{"compound": "a CuInP2S6-type monolayer of CuGaP2S6", "system": "in a form with no polar shift, on the polar form's lattice", "method": "PBEsol", "remark": "not checked against measurements", "E − E_polar [meV per 10-atom cell]": 188.37}